With PBEsol on r2SCAN+rVV10 geometries, we obtain for a parallel-plate capacitor of wurtzite-type GaN(0001) with both Ni(111) plates grounded (8 cation layers, fcc nickel pseudomorphic to the film, single ferroelectric domain, abrupt junctions) (remark: the same calculation in HSE06 missed its lab check; in GaN, electron barriers came out too high and hole barriers too low) a φBn at the interface where P points from the electrode into the film of 0.62 eV, an EC − EF at the interface that the polarisation points towards of 1.09 eV, a Φp (P pointing away from the interface) of 1.27 eV and a p-type Schottky barrier with polarisation pointing towards the interface of 0.79 eV.